First-principles data

r²SCAN+rVV10//rev-vdW-DF2 run on C6* (chain) → CCCCC* + C* on Mo(321), chain-C6: a chain of bare carbon atoms (remark: the same calculation in rev-vdW-DF2 missed its lab check) finished: activation barrier from the adsorbed reactant = 1.18 eV
rev-vdW-DF2 run on CH2C(C)CH2(a) → CH2C(C)CH(a) + H(a) on the Ru(10-11) facet (remark: this method missed its lab check) finished: activation barrier from the adsorbed reactant = 0.55 eV
optB88-vdW//rev-vdW-DF2 run on Rh(CH2CHCH2)2(a) → Rh(CH2CHCH2)(CH2CHCH)(a) + H(a) on the Rh(211) facet (remark: the same calculation in rev-vdW-DF2 missed its lab check) finished: activation barrier from the adsorbed reactant = 0.57 eV
r²SCAN+rVV10//rev-vdW-DF2 run on CH3CH(CH3)OH(a) → CH3CH(CH3)O(a) + H(a) on the Ir(111) facet (remark: the same calculation in rev-vdW-DF2 missed its lab check) finished: activation barrier from the adsorbed reactant = 0.75 eV, energy of the transition state relative to the gas-phase reactant = -0.34 eV